DFT results

crystal; symmetry; functional; result
ordered Sc₅Ge₁.₅Si₁.₅; P6̄2m; r2SCAN; "Sc 3d PDOS per atom integrated over occupied states 1.8; DOS-weighted average of E − EF over occupied Sc 3d states -1.67 eV; Ge 4s PDOS per atom integrated over occupied states 1.4; DOS-weighted average of E − EF over occupied Ge 4s states -8.68 eV; Ge 4p PDOS per atom integrated over occupied states 3.4; DOS-weighted average of E − EF over occupied Ge 4p states -2.46 eV"
Ti₃Nb₂In; P4/mmm; r2SCAN; "Ti 3d PDOS per atom integrated over occupied states 2.8; DOS-weighted average of E − EF over occupied Ti 3d states -1.27 eV; Nb 4d PDOS per atom integrated over occupied states 4.4; DOS-weighted average of E − EF over occupied Nb 4d states -1.53 eV; In 5s PDOS per atom integrated over occupied states 1.2; DOS-weighted average of E − EF over occupied In 5s states -6.03 eV"
SrF₂; P6̄2m; r2SCAN; "F 2p PDOS per atom integrated over occupied states 5.8; occupied F 2p band center relative to the valence band maximum -0.90 eV"
La₂C₂Bi; C2/c; r2SCAN; "Bi 6s PDOS per atom integrated over occupied states 1.6; DOS-weighted average of E − EF over occupied Bi 6s states -10.26 eV; Bi 6p PDOS per atom integrated over occupied states 3.7; DOS-weighted average of E − EF over occupied Bi 6p states -1.66 eV"
Sr3Mg4Ga4; Immm; r2SCAN; "Ga 4s PDOS per atom integrated over occupied states 1.6; DOS-weighted average of E − EF over occupied Ga 4s states -5.89 eV; Ga 4p PDOS per atom integrated over occupied states 3.4; DOS-weighted average of E − EF over occupied Ga 4p states -1.40 eV"
Ba₂Zn₃Ga₅; P4̄m2; r2SCAN; "Ga 4p PDOS per atom integrated over occupied states 2.5; DOS-weighted average of E − EF over occupied Ga 4p states -2.78 eV"
Ag2Ga3; P-3m1; r2SCAN; "Ag 4d PDOS per atom integrated over occupied states 9.7; DOS-weighted average of E − EF over occupied Ag 4d states -5.74 eV; Ga 4s PDOS per atom integrated over occupied states 1.3; DOS-weighted average of E − EF over occupied Ga 4s states -6.12 eV; Ga 4p PDOS per atom integrated over occupied states 2.1; DOS-weighted average of E − EF over occupied Ga 4p states -3.73 eV"
Y₂Pd₃ZnSi₄; P4̄m2; r2SCAN; "Si 3p PDOS per atom integrated over occupied states 3.1; DOS-weighted average of E − EF over occupied Si 3p states -3.64 eV"
Ce₃Ru₂In₃; C2/m; r2SCAN; "Ce 5d PDOS per atom integrated over occupied states 2.3; DOS-weighted average of E − EF over occupied Ce 5d states -2.36 eV; Ce 4f PDOS per atom integrated over occupied states 1.1; DOS-weighted average of E − EF over occupied Ce 4f states -1.11 eV; Ru 4d PDOS per atom integrated over occupied states 7.2; DOS-weighted average of E − EF over occupied Ru 4d states -2.70 eV"
LaRu2Sn2; I4/mmm; r2SCAN; "Sn 5s PDOS per atom integrated over occupied states 1.3; DOS-weighted average of E − EF over occupied Sn 5s states -7.89 eV; Sn 5p PDOS per atom integrated over occupied states 2.7; DOS-weighted average of E − EF over occupied Sn 5p states -2.90 eV"
Zr₂FeAg; P4/mmm; r2SCAN; "Zr 4d PDOS per atom integrated over occupied states 3.1; DOS-weighted average of E − EF over occupied Zr 4d states -2.02 eV; Fe 3d PDOS per atom integrated over occupied states 6.8; DOS-weighted average of E − EF over occupied Fe 3d states -1.97 eV; Ag 4d PDOS per atom integrated over occupied states 9.7; DOS-weighted average of E − EF over occupied Ag 4d states -5.38 eV"
ScZrPdAu; F4̄3m; r2SCAN; "Au 5d PDOS per atom integrated over occupied states 9.5; DOS-weighted average of E − EF over occupied Au 5d states -5.53 eV"